* TiTaMo4 in Cmmm, (100)-oriented surface, 8.9 Å film: PBEsol (remark: doubtful) near-Fermi-level density of states (DOS, window half-width ≈ 0.2 eV) 0.837 states/eV per atom
* Pd2Pt6In in Imm2: PBEsol cell volume per atom 15.3 Å³ per atom
* RuIrNi2Al4 in R-3m, neutral Ir vacancy, 32-atom cell, from the pure elements: HSE06 (remark: doubtful: it includes the strain energy of another functional's geometry) formation enthalpy 1.39 eV
* ordered In0.5Al0.5As0.5Sb0.5 in Pmn21, (110)-oriented surface, 15.0 Å film: SCAN computed E_g 1.11 eV
* PtNi3 in Cmmm: r2SCAN cell parameter a 5.129 angstrom, unit-cell edge length b 10.32 angstrom, lattice parameter c 3.593 angstrom
* ordered AuBr0.5I0.5 in P42cm, freestanding sheet, 2 layers: TASK computed E_g 1.76 eV
* ordered K2Mg0.5Cd0.5Sn in P-6m2, (11-20)-oriented surface, 7.8 Å film: PET-MAD-S 1.6 (machine-learned potential) surface formation energy 0.32 J/m2
* ZrCu3 in C2/m, neutral Cu-on-Zr antisite (20-fold site), 36-atom cell, Zr-rich: vdW-DF-C09 (remark: doubtful: it includes the strain energy of another functional's geometry) formation enthalpy 2.09 eV
* ThAgAsO in P4/nmm: MS1 near-Fermi-level density of states (DOS, window half-width ≈ 0.4 eV) 0.025 states/eV per atom
* LaBiO4, (001) film, about 10 Å thick (on the ordered crystal's own axes), with Se for the outermost O: HLE16 (remark: doubtful: the gap is so narrow that the bands may be crossed or inverted) computed E_g 0.10 eV
* Ba5Zn4Ga in P4/mmm, (101) surface, 11.7 Å film: HISS computed E_g 0.00 eV
* La2Zr2O5Te2 in I4/mmm, neutral O vacancy (2-fold site), 33-atom cell, from the pure elements: r2SCAN+D3(BJ)-ATM formation enthalpy 6.75 eV
* CaLa2Pt2PdSn3 in Amm2: r2SCAN+SOC (remark: doubtful: it includes the strain energy of another functional's geometry) E_form -1.03 eV per atom
* Sc2AsTe in R-3m, Cl atom occupying a Te lattice site, 1 in 7: HISS near-Fermi-level density of states (DOS, window half-width ≈ 0.4 eV) 0.362 states/eV per atom
* Ag10Te4SeS in C2: WC (remark: doubtful: it includes the strain energy of another functional's geometry) energy of mixing ΔE_mix (reference states: Ag5Te2Se and Ag5Te2S, both in space group C2/c) -0.030 meV per atom
* half-Heusler ThRhSb, (110)-oriented surface, 7.0 Å film: HSEsol electron affinity (EA) 3.33 eV
* CaMgSc4O8 in R3m, neutral Sc vacancy (6-fold site), 28-atom cell, from the pure elements: LDA (remark: doubtful: it includes the strain energy of another functional's geometry) formation enthalpy 13.75 eV
* Sc2BiSe in R-3m, Ti atom occupying a Sc lattice site, 1 in 14: HSEsol near-Fermi-level density of states (DOS, window half-width ≈ 0.4 eV) 0.343 states/eV per atom
* Nb6Mo5Ru in Immm, (001)-oriented surface, 20.3 Å film: r2SCAN E_vac − E_F 4.52 eV
* Sr2RhGa6 in P-3m1, (10-10)-oriented surface, 20.8 Å film: WC near-Fermi-level density of states (DOS, window half-width ≈ 0.2 eV) 0.413 states/eV per atom
* Na3Ca3InP4 in P63mc, neutral Ca antisite on the Na site, 44-atom cell, from the pure elements: r2SCAN formation enthalpy -0.18 eV
* Cd2Zn4S5Se in Cm, neutral Se antisite on the S site (site 4 of 5), 36-atom cell: HSE06 computed largest E_g near the Fermi energy 2.312 eV, computed ε(lowest unoccupied) − ε(highest occupied) 2.312 eV
* VCr4Ir5 in P4/mmm, Co atom occupying an Ir lattice site (site 3 of 3), 20% Co: PBEsol near-Fermi-level density of states (DOS, window half-width ≈ 0.4 eV) 1.088 states/eV per atom
* BiSbTe3 in R3m, freestanding sheet, 1 layer: r2SCAN+D3(BJ) computed lowest direct bandgap 1.187 eV
* Mg2GeO4 in Pbam, (010) surface, 13.5 Å film: PBEsol electron affinity (EA) 3.25 eV
* MgPd7Te2 in I4/mmm, neutral Pd vacancy (8-fold site), 30-atom cell, from the pure elements: PET-OMat-S (machine-learned potential) formation enthalpy 0.17 eV
* corundum-type V2O3 in R-3c, In atom occupying a vanadium lattice site, 1 in 16: r2SCAN+rVV10 (remark: doubtful: it includes the strain energy of another functional's geometry) ΔE_sub 2.56 eV
* Li2BrI in I-42d, (110) surface, 10.7 Å film: r2SCAN surface formation energy 0.18 J/m2
* Rh3Cu3S8 in R-3m, neutral S vacancy (next to 2 Cu and 2 Rh), 28-atom cell, from the pure elements: r2SCAN+D3(BJ)+SOC (remark: doubtful: it includes the strain energy of another functional's geometry) formation enthalpy 1.71 eV
* Ga3Al2N3As2 in R3m, Sn atom occupying an As lattice site (next to 4 Ga), 12.5% Sn: v2-sregTM (remark: doubtful) near-Fermi-level density of states (DOS, window half-width ≈ 0.4 eV) 0.143 states/eV per atom
* Ge10SiC in Cm, neutral Ge self-interstitial, 36-atom cell, from the pure elements: r2SCAN+SOC (remark: doubtful: it includes the strain energy of another functional's geometry) formation enthalpy 1.03 eV
* VCoNi3Si7 in Amm2, As atom occupying a Si lattice site (site 3 of 5), 1 in 14: LDA (remark: doubtful: it includes the strain energy of another functional's geometry) ΔE_sub 0.90 eV